Formula, Space group, Theory, Calculated band gap [eV]
ordered In0.25Ga0.5Al0.25Te, No. 156, r²SCAN, 0.49